- Li2TeO4 [C2/c, no. 15]: DFT-LDA total magnetic moment per atom 0.00 μ_B/atom
- NpAu2 [P6/mmm, no. 191]: r²SCAN total magnetic moment per atom 0.00 μ_B/atom
- CdGa2SeS3 [P2]: HSE06+D3 total magnetic moment per atom 0.00 μ_B/atom
- CoNiAl2 [Fm-3m, no. 225]: r²SCAN total magnetic moment per atom 0.30 μ_B/atom
- LiSiBO4 [Pc, no. 7]: r²SCAN total magnetic moment per atom 0.00 μ_B/atom
- ReOs3B4 [P-6m2, no. 187]: GGA-PBEsol total magnetic moment per atom 0.00 μ_B/atom
- dhcp La [P6_3/mmc, no. 194]: GGA-PBE total magnetic moment per atom 0.00 μ_B/atom
- Th2NiCu [Fm-3m, no. 225]: r²SCAN total magnetic moment per atom 0.00 μ_B/atom
- layered LiCrO2: r²SCAN total magnetic moment per atom 0.00 μ_B/atom
- Ba3Ga3SiH [Imm2, no. 44]: r²SCAN+rVV10 total magnetic moment per atom 0.02 μ_B/atom
- TaNbC2 [P4/mmm]: r²SCAN total magnetic moment per atom 0.00 μ_B/atom
- NdMgNi4 [F-43m]: r²SCAN (remark: 4f moments left out) total magnetic moment per atom 0.11 μ_B/atom
- SrSn3S4 [Cm, no. 8]: r²SCAN total magnetic moment per atom 0.00 μ_B/atom
- 2H-NbSe2: optB86b-vdW total magnetic moment per atom 0.00 μ_B/atom
- Tl2HgSnTe4 [I-42m, no. 121]: GGA-PBEsol total magnetic moment per atom 0.00 μ_B/atom
- YIrGa [Pnma, no. 62]: r²SCAN total magnetic moment per atom 0.00 μ_B/atom
- KCuZnS2 [I-4m2, no. 119]: r²SCAN total magnetic moment per atom 0.00 μ_B/atom
- CaMg2Cl6 [P-31m, no. 162]: r²SCAN+rVV10 total magnetic moment per atom 0.00 μ_B/atom
- Rb2PtI4 [P4/mmm, no. 123]: r²SCAN+rVV10 total magnetic moment per atom 0.00 μ_B/atom
- CeRhGe [Pnma, no. 62]: r²SCAN total magnetic moment per atom 0.00 μ_B/atom
- AuGaO2 [R-3m, no. 166]: r²SCAN+rVV10 total magnetic moment per atom 0.00 μ_B/atom
- Ca2SiS4 [Fd-3m, no. 227]: r²SCAN total magnetic moment per atom 0.00 μ_B/atom
- TaNiGe [Pnma, no. 62]: r²SCAN total magnetic moment per atom 0.00 μ_B/atom
- CsLaTe2 [R-3m]: r²SCAN+rVV10 total magnetic moment per atom 0.00 μ_B/atom